{"compound": "TiIr2Ga", "space_group": "I4/mmm, no. 139", "method": "PET-OMat-S (machine-learned potential)", "formation energy per atom [eV per atom]": -0.77}
{"compound": "Ba2SrZnS4", "space_group": "Cmmm, no. 65", "method": "GGA-PBEsol", "formation energy per atom [eV per atom]": -1.56}
{"compound": "AuCoP", "space_group": "F-43m", "method": "HSE", "formation energy per atom [eV per atom]": -0.02}
{"compound": "CrGe2", "space_group": "I4/mmm", "method": "HSE", "formation energy per atom [eV per atom]": 0.39}
{"compound": "LaCoNiGa5", "space_group": "Imm2, no. 44", "method": "SevenNet-l3i5 (machine-learned potential)", "formation energy per atom [eV per atom]": -0.51}
{"compound": "Sc3Ir2Cu", "space_group": "P4/mmm, no. 123", "method": "PET-OMAD-S (machine-learned potential)", "formation energy per atom [eV per atom]": -0.78}
{"compound": "MoMnIrNi", "space_group": "Pmmm, no. 47", "method": "GGA-PBEsol", "remark": "doubtful", "formation energy per atom [eV per atom]": -0.15}
{"compound": "HfTaW2Mo4", "space_group": "P4/mmm, no. 123", "method": "PET-MAD-S 1.6 (machine-learned potential)", "formation energy per atom [eV per atom]": -0.11}
{"compound": "AuNiIn", "space_group": "F-43m", "method": "HSE", "formation energy per atom [eV per atom]": 0.14}
{"compound": "BaInPdCd", "space_group": "R3m", "method": "r²SCAN", "formation energy per atom [eV per atom]": -0.53}
{"compound": "Mo2O2BrCl7", "space_group": "P1, no. 1", "method": "HSE06+D3(BJ)", "formation energy per atom [eV per atom]": -1.11}
{"compound": "In4AsSb3", "space_group": "P-4m2, no. 115", "method": "r²SCAN", "formation energy per atom [eV per atom]": -0.26}
{"compound": "HfMnCu3Zn", "space_group": "R3m, no. 160", "method": "DFT-LDA", "remark": "not the ground state; doubtful: it includes the strain energy of another functional's geometry", "formation energy per atom [eV per atom]": 0.05}
{"compound": "magnesium sulfate", "space_group": "I41/amd, no. 141", "method": "DFT-LDA", "formation energy per atom [eV per atom]": -2.26, "measured": "MgSO4 (phase not stated): formation enthalpy -1278 kJ/mol (298 K)"}
{"compound": "FrK2F3", "space_group": "P-3m1", "method": "PBEsol+SOC", "remark": "doubtful: it includes the strain energy of another functional's geometry", "formation energy per atom [eV per atom]": -2.65}
{"compound": "W4Nb7Mo", "space_group": "I4/mmm, no. 139", "method": "HSE", "formation energy per atom [eV per atom]": -0.04}
{"compound": "Ba6ZrS8", "space_group": "Fm-3m, no. 225", "method": "GGA-PBEsol", "formation energy per atom [eV per atom]": -2.05}
{"compound": "TiCu3", "space_group": "P63/mmc, no. 194", "method": "r2SCAN+SOC", "formation energy per atom [eV per atom]": -0.02}
{"compound": "Rb3TeH", "space_group": "Pm-3m, no. 221", "method": "WC", "remark": "doubtful: it includes the strain energy of another functional's geometry", "formation energy per atom [eV per atom]": -0.67}
{"compound": "Ag7Sn", "space_group": "Fm-3m, no. 225", "method": "MACE-MPA-0 (machine-learned potential)", "formation energy per atom [eV per atom]": -0.01}
{"compound": "Al5Sb3Se3", "space_group": "Pmm2", "method": "rSCAN", "remark": "doubtful: it includes the strain energy of another functional's geometry", "formation energy per atom [eV per atom]": -0.57}
{"compound": "TiSi2Se6", "space_group": "P-31m, no. 162", "method": "HSE", "formation energy per atom [eV per atom]": -0.44}
{"compound": "LaPtAlSi2", "space_group": "I4mm, no. 107", "method": "GGA-PBEsol", "formation energy per atom [eV per atom]": -0.87}
{"compound": "Hf2InN", "space_group": "P63/mmc", "method": "MS1", "formation energy per atom [eV per atom]": -1.06}
{"compound": "CsTlCuAgBr3Cl", "space_group": "P1, no. 1", "method": "r2SCAN+SOC", "formation energy per atom [eV per atom]": -1.04}
{"compound": "BaRh2In", "space_group": "R-3m, no. 166", "method": "HSE", "formation energy per atom [eV per atom]": -0.46}
{"compound": "CaAlF6", "space_group": "Fm-3m, no. 225", "method": "TPSS", "remark": "doubtful: it includes the strain energy of another functional's geometry", "formation energy per atom [eV per atom]": -3.20}
{"compound": "chalcopyrite cadmium germanium arsenide", "method": "vdW-DF3-opt1", "formation energy per atom [eV per atom]": -0.04, "measured": "formation enthalpy -64.8 kJ/mol, or -0.168 eV/atom"}
{"compound": "V8TeSe3", "space_group": "I4mm", "method": "r2SCAN+D3(BJ)", "formation energy per atom [eV per atom]": -0.43}
{"compound": "Ta2NbAsB2", "space_group": "Amm2, no. 38", "method": "TM", "formation energy per atom [eV per atom]": -0.10}
{"compound": "SrMg2Si2O7", "space_group": "Imm2, no. 44", "method": "r2SCAN+D3(BJ)", "remark": "doubtful: it includes the strain energy of another functional's geometry", "formation energy per atom [eV per atom]": -3.02}
{"compound": "KClF", "space_group": "I4/mmm", "method": "GGA-PBEsol", "formation energy per atom [eV per atom]": -1.89}